First-principles data

compound; symmetry; method; remark; formation energy from the elements [eV per atom]
Zn2Pt6CaSr3; R3m; PBEsol; -; -0.8
SbGaF6; R-3; PET-MAD-S 1.6+D3(BJ) (machine-learned potential); -; -2.6
L21 SnPd2Hf; -; PBEsol; -; -0.7
Al3NiTi2; P3m1; HSE06; -; -0.2
IrAgSrGe2; I-4m2; r2SCAN-L; -; -0.4
GaSc3N; P63/mmc; r2SCAN; -; -1.2
MoW2Si6; Fmmm; r2SCAN; -; -0.4
ZnNiH3; Pm-3m; PET-OMat-S (machine-learned potential); -; 0.2
HgCu2SiSTe2Se; Cm; MS-PBEl; doubtful: it includes the strain energy of another functional's geometry; -0.2
BiVTe; Pmn21; r2SCAN+rVV10; not the ground state; -0.2
BSi2P; I-42d; PBEsol; -; -0.2
Ag4AuCu; C2/m; r2SCAN+SOC; -; 0.0
MgAs2; Pna21; LDA; doubtful: it includes the strain energy of another functional's geometry; -0.2
Ag2LaSrP2; P-3m1; optPBE-vdW; -; -0.8
BaMg3Te4; P4/mmm; PBEsol; -; -0.9
PtK2SeS; C2/c; rev-vdW-DF2; -; -1.0
InHf2C; R3m; PET-OMAD-S (machine-learned potential); -; -0.8
Y6LuScO2; Fm-3m; rMS-RPBEl; -; -1.0
Ni5Co; P-62m; RPA@PBEsol; doubtful: it includes the strain energy of another functional's geometry; 0.0
ThAg2Br6; P-31m; SCAN; doubtful: it includes the strain energy of another functional's geometry; -1.4
TiHf3CN2; I4mm; SG4; -; -1.4
W10MoNb; P-1; PET-MAD-S 1.6 (machine-learned potential); -; 0.0
HfAl2ZnN4; I-42m; vdW-DF2; -; -1.5
La2CuAuZn4Ge2; Amm2; PET-OMAD-S (machine-learned potential); -; -0.5
ordered In0.5Al0.5Ge; P4/mmm; rev-vdW-DF2; -; 0.2
Ta3Ti3Si4; Amm2; GAM; doubtful: it includes the strain energy of another functional's geometry; -1.0
ordered InAs0.2Sb0.8; R3m; PBEsol+D3(BJ); doubtful: it includes the strain energy of another functional's geometry; 0.0
V2SnSrO8; P-3m1; r2SCAN; -; -2.6
Ca3NF3; Pm-3m; r2SCAN; -; -3.1
Bi2Sb4O8S; P-1; BEEF-vdW; -; -1.2
tetradymite (Bi2Te2S); -; r2SCAN+D3(BJ); -; -0.4
Cr2VSiC4; P3m1; AM05; -; 0.3